Simulation summary

Within r2SCAN with HSE06 band edges, a Li_Be center in BeAl2SiN4 in I-42m (remark: further charges may be stable) is found to have a spectral width of the emission at T = 300 K (e⁻ capture, initial q = 0) of 0.63 eV.
A Va_O center in Sr3WO6 in R-3 (18f site at (0.03, 0.18, 0.41)) was studied in r2SCAN with HSE06 band edges (remark: further charges may be stable), where its emission FWHM at 300 K for hole capture in charge state +1 equals 0.66 eV.